Calculated properties

According to LAK ΔSCF on r2SCAN geometries, a Ga atom (with a share of the trapped electrons; neighbours O at 1.86, 1.87 and 1.88 Å; nearest metal Zn at 2.58 Å; 1.71 Å from the defect) at an O vacancy with one H 2.9 Å away (charge -1; as H on metal; the missing O was bonded to 1 Ga and 3 Zn; the metals nearest to the vacant site are Zn at 1.7 Å, Ga at 1.7 Å, Zn at 1.7 Å, Zn at 2.6 Å and Zn at 2.9 Å) in amorphous In-Ga-Zn-O (In:Ga:Zn = 1:3:6) (remark: not checked against measurements; a learned potential made the glass; metals trap two of the electrons, and in HSE06 such forms are almost never as stable as charge +1; without the cell's charged background, about 0.2 eV higher per unit of positive charge) has a core-level Ga 2p binding-energy shift (relative to its element's mean in the defect-free film) of -0.70 eV.

At the RPBE//r2SCAN+rVV10 level, the etch step *GaBr2 + Br2(g) → *GaBr2-Br + Br (on 1 As), where Br is shared with In (Br2 splitting its Br-Br bond; once the site has reacted with 2 Br2) on bare In0.5Ga0.5As(110) (1.46 nm² cell) (remark: not checked against measurements; a barrierless path may exist; a higher saddle may lie on the way; a lower path may exist; the alloy is an ordered stand-in; the reference surface relaxed to a lower form; the saddle covers only a later part of the step; the saddle covers only part of the step) shows a reverse barrier of 0.22 eV.

According to r2SCAN+rVV10, the reaction P-O + HBr → P-Br + H-O of one molecule with one P-O bond in borophosphosilicate glass with three B and two P to 14 Si (modelled as Si28B6P4O75) (at one 1.56 Å bond picked as typical, with the attacked P bonded to 4 O, and the leaving O to 1 P and 1 Si at an angle of 138° to the bond, before the molecule comes) (remark: the glass is a bond-switching model) has a Bader charge of the attacked P of 3.77 e and a Bader charge of the leaving O of -1.59 e.

At the HISS level, carbon substituted for silicon near the interface of Al2O3 with the (0001) face of 4H-SiC (in 4H-SiC, 3.4 Å from interface 1 on the Si face (0001) facing Al2O3, bonded to 4 C) (remark: one site in one model; the same calculation in HSE06 missed its lab check) shows an effective correlation energy U (charge 0) of 4.02 eV and an effective correlation energy U (charge -1) of -0.39 eV.

According to one-shot HSE06 on r2SCAN+rVV10 orbitals and geometries, a free-standing (0001) film of 6 cation layers cut from hexagonal (P-3m1) La2O3 (indexed on a 3.9 × 3.9 × 6.1 Å cell, 2×2 cell, bare, doped with 1 Sc for La per 53 Å² cell, dopants in the outermost cation layer) (remark: not checked against measurements; includes a lasting rearrangement of the host) has a solution energy (taking up bixbyite Sc2O3 and giving off hexagonal La2O3) of 0.744 eV per Sc.

According to r2SCAN+rVV10//rev-vdW-DF2, H(ads) on Ru(10-15) predosed with B to 11.8 atoms per nm² (surface cell area 1.35 nm²) (remark: the same calculation in rev-vdW-DF2 missed its lab check on clean surfaces) has a formation energy (against H2(g)) of -0.68 eV and a change in adsorption energy from the clean surface (positive if weaker) of 0.07 eV.

According to RPBE//rev-vdW-DF2, the reaction SiN(C(CH3)(NCH3))(CH3)* → Me-amd* + Si* on Ni/Si-terminated NiSi(010) (axes b < a < c) (Me-amd: N,N'-dimethylacetamidinate) (remark: not checked against measurements) has a reaction energy (each species adsorbed separately) of -0.25 eV.

At the transition-state theory on r2SCAN+rVV10 level, the W adatom on pseudomorphic 2 ML Ta/Mo(110) (remark: not checked against measurements; the added element's arrangement is assumed) shows a rate per path of hopping in the easiest direction (25 °C) of 42 s⁻¹, a rate per path of hopping in the easiest direction (100 °C) of 5900 s⁻¹, a rate per path of hopping in the easiest direction (250 °C) of 1.6e+06 s⁻¹ and a rate per path of hopping in the easiest direction (400 °C) of 3.6e+07 s⁻¹.

According to r²SCAN, As on Ga's site with added H near the interface of Al2O3 on cation-terminated In0.5Ga0.5As(001) (0.6 Å into the In0.5Ga0.5As from interface 1, the upper cation-terminated (001) face of In0.5Ga0.5As against Al2O3) (remark: one site in one model; the passivant doesn't stay bonded at the defect; this method missed its lab check) has a O-H bond length (charge state +1) of 0.974 Å, a harmonic O-H stretch wavenumber (charge state +1) of 3502 cm-1, an anharmonic O-H stretch wavenumber (charge state +1) of 3225 cm-1, a harmonic O-D stretch wavenumber (charge state +1) of 2550 cm-1 and an anharmonic O-D stretch wavenumber (charge state +1) of 2403 cm-1.

At the TASK level, the N_O point defect near the interface of SiO2 on Si3N4 (2-coordinated site (all Si) in amorphous SiO2, 0.3 Å away from interface 2) (remark: one site in one model; the same calculation in HSE06 missed its lab check) shows a transition level above valence band of amorphous Si3N4 (0/-1) of 0.05 eV.

According to RPBE//rev-vdW-DF2, CO adsorbed on Al/Cu-terminated η2-CuAl(001) (axes b < c < a) (remark: the same calculation in rev-vdW-DF2 missed its lab check on binding energies) has a harmonic free energy of adsorption at 10 Pa (200 °C) of 0.64 eV, a harmonic free energy of adsorption at 10 Pa (300 °C) of 0.86 eV and a harmonic free energy of adsorption at 10 Pa (400 °C) of 1.07 eV.

According to RPBE on r2SCAN geometries, one impact of a neutral 25 eV Ar atom on fluorinated monoclinic HfO2(-111), with 18.3 F per nm², after adding 3.1 HF per nm² (normal incidence, impact parameter 1.60 Å to F (2.5 Å below the top) and 0.76 Å to another F (3.6 Å below the top), slab at 0 K) (remark: not checked against measurements; one trajectory, not a mean; too near zero to tell its sign) has a lasting energy change (of the relaxed slab and whatever left it, at rest, over the untouched slab and the free projectile) of 0.17 eV.

According to transition-state theory on r2SCAN+rVV10 with PBEsol's prefactor, a single Zr adatom at an A step (with a square microfacet) of Pd(111) (remark: this method missed its lab check on barriers; the adatom is metastable, as it's lower once it enters or rearranges the surface; the program warned about an electronic state; the slab's magnetism may be an artefact; the prefactor is assumed, and may be tenfold off) has a rate per path of descending the step by exchange (25 °C) of 1.1e+08 s⁻¹, a rate per path of descending the step by exchange (100 °C) of 8.8e+08 s⁻¹, a rate per path of descending the step by exchange (250 °C) of 9.1e+09 s⁻¹ and a rate per path of descending the step by exchange (400 °C) of 3.3e+10 s⁻¹.

At the B3LYP-D4/C-PCM level, the third transition state in the aqueous cleavage of the Si-N bond of Si(OSi(OH)3)(OH)2-NHSiH3 (a cluster model of nitride with silica on it) by OH⁻ with N(CH3)4⁺ (3 further explicit waters, etchant at 1 mol/L, its parts already together, associative path; at this point: Si-N breaks) shows a Si-N distance (bond to the leaving group) of 2.436 Å and a magnitude of the imaginary frequency of 186 cm-1.

At the optB88-vdW//rev-vdW-DF2 level, the elementary step SiH3CH3* → CH3* + SiH3* on the Si-terminated tetragonal WSi2(112) slab bearing 12.9 O per nm² (surface cell area 1.24 nm²) (remark: the same calculation in rev-vdW-DF2 missed its lab check on clean surfaces' barriers; the surface itself rearranges; the layer rearranges into a higher form than its reference, and a lower one may exist; may include a further rebuilding of the surface; it binds differently on the clean surface) shows an energy of the transition state less that on the clean surface, both relative to the gas of 1.86 eV.

At the r2SCAN+rVV10 level, HBr adsorbate on a fluorinated wz-ZnO(0001) slab with 5.6 bridging F per nm² (coverage 0.92 per nm², reacted: split into Br (on Zn) and H (on O), 1 Br-H bond opened) (remark: the slab has an unscreened polarization field) shows a nonlocal dispersion term of the adsorption energy of -0.20 eV.

At the PBEsol on HSE06 geometries level, Ca on Ga's site next to In on Ga's site in beta-Ga2O3 (C2/m) (charge 0, spin 1/2, on the Ga site with 6 O at a mean 2.00 Å and the Ga site with 6 O at a mean 2.00 Å, about C1 symmetry, nucleus: O with 3 Ga at 1.84 to 1.97 Å, 2.79 Å from the atom with the most spin) shows an isotropic ¹⁷O hyperfine coupling a of -10.9 MHz, an axial ¹⁷O hyperfine coupling b (A∥ = a + 2b) of -16.8 MHz, a quadrupole coupling eQVzz/h of ¹⁷O of 3.35 MHz and a net spin on the atom (in its Voronoi cell) of 0.107 electrons.

At the RPBE on rescaled r2SCAN geometries level, Ar bound to the C vacancy in hexagonal tungsten monocarbide (P-6m2) (Ar adjacent to 6 W and 8 C, E_f(vacancy) included, reference states: Ar gas for the solute, pure C for the removed atom) (remark: not checked against measurements) shows a solution energy (without zero-point energy) of 11.69 eV and a solution energy (with zero-point energy from r2SCAN) of 11.75 eV.

At the HSE06 level, near-interfacial oxygen vacancy in the Al2SiO5/GaN(0001) system (1.1 Å into the amorphous Al2SiO5 from interface 2, the N face, (000-1), of GaN against Al2SiO5, at a site bonded to 2 Al + 1 Si, Fermi level at the VBM of GaN, against O2 molecules) (remark: one site in one model; a lower structure may be missing; not checked against measurements) shows a formation energy (charge +2) of 0.59 eV.

At the HSE06 on r2SCAN+rVV10 geometries level, Ti-for-Ga substitution at the (21-30) 180° domain wall of wurtzite-structure GaN (kinked IDB*, kink spacing 2½ cells, migrating by kink motion, charge state +1, one defect per 87 Å² of wall) (remark: not checked against measurements; uncorrected for its images' field, which can attract the wall) shows a binding energy to the wall (positive if they attract) of 0.181 eV and a size of its energy difference between the two domains of 0.001 eV.

At the G0W0@ωB97X-D3(BJ)//ωB97X-D3(BJ) level, gaseous GaMe(AsH3) (name: (arsine)(methyl)gallium) shows a binding energy of occupied level 1 (counted from the highest, with levels of like energy grouped) of 7.5 eV.

At the r²SCAN level, B trapped at a vacancy of N in MoN (Pnma) (B next to 6 Mo, including the vacancy's formation, B taken from α-rhombohedral B, removed N referred to the pure element) (remark: not checked against measurements; the defect's cell may have distorted, which slightly raises its energy) shows a solution energy (without zero-point energy) of 1.19 eV.

According to HSE06-D3(BJ)//r2SCAN+rVV10 with a ωB97M-V cluster correction, the reaction Si2Cl6(g) + H* → SiCl3* + SiHCl3(g) (exchange with a surface group; the two bonds swap partners) at a surface Ge atom on Ge(110)-H surface (1.36 nm² surface cell) (remark: not checked against measurements) has an activation barrier (from the adsorbed state) of 2.50 eV, a transition-state energy (relative to the separated reactants) of 2.02 eV, a reverse barrier (from the adsorbed products) of 3.02 eV and an overall barrier (largest rise from any state to a later one, desorption included) of 2.50 eV.

At the HSE06 level, a near-interface O vacancy in a-SiO2/β-Ga2O3(010) (0.9 Å into the β-Ga2O3 from interface 1, at a site bonded to 3 Ga, Fermi level at the VBM of β-Ga2O3, against O2 molecules) (remark: one site in one model; not checked against measurements) shows a formation energy (charge +2) of -1.42 eV, a formation energy (charge +1) of 1.67 eV and a formation energy (charge 0) of 4.27 eV.